Computed values

At the DD-PBE0 on HSE06 geometries level, S on N's site next to a vacancy of Ga in wurtzite GaN in P63mc (charge 0, spin 1, about C1 symmetry, nucleus: Ga with 4 N at 1.93 to 1.95 Å, 1.93 Å from the atom with the most spin) shows a ⁶⁹Ga nuclear quadrupole coupling eQV_zz/h of 9.58 MHz and a ∫(ρ↑ − ρ↓) dV over the atom's Voronoi cell of -0.004 electrons.
According to HSE06, Ag_Ga in monoclinic gallium oxide (charge -1, spin 1/2, on the Ga site with 6 O at a mean 2.00 Å, about C1 symmetry, nucleus: Ga with 6 O at 1.95 to 2.10 Å, 3.14 Å from the atom with the most spin) has a ⁶⁹Ga nuclear quadrupole coupling eQV_zz/h of 14.4 MHz, a η of 0.38, a ∫(ρ↑ − ρ↓) dV over the atom's Voronoi cell of -0.002 electrons, a l = 0 projected spin population in the atom's PAW sphere of -0.001 electrons and an integrated p spin density inside the atomic PAW sphere of -0.001 electrons.